Computed values

Compound	Space group	Method	Result
MoYN3	No. 15	HSE06 hybrid DFT	bulk modulus K at the HSE06 level 70.9 GPa; G_HSE06 48 GPa; HSE06 Young's modulus 116 GPa
Be2ZnTe3	No. 44	HSE06+D3	bulk modulus K at the HSE06 level 63 GPa; G_HSE06 38 GPa; HSE06 Young's modulus 94 GPa; ratio of bulk modulus K to shear modulus μ 1.66; G_min 25.5 GPa
V3MoO6	R3	HSE06 hybrid DFT	bulk modulus K at the HSE06 level 225 GPa; G_HSE06 74 GPa; HSE06 Young's modulus 201 GPa
GaBa2SbS5	No. 62	HSE06 hybrid DFT	bulk modulus K at the HSE06 level 28 GPa; G_HSE06 18 GPa; HSE06 Young's modulus 44 GPa